Simulation summary

* monoclinic As2O3 (Cc), gap: G0W0: the Bethe-Salpeter equation (on r²SCAN's bands) BSE-calculated electron–hole binding energy of the lowest-lying spin-singlet exciton 0.934 eV, first bright exciton energy above S1 0.000 meV, total oscillator strength per unit volume of the lowest-energy bright exciton 3.27 per nm³, f_osc (first bright exciton, optimal polarization) 9.8 per nm³, exciton singlet–triplet splitting 643.8 meV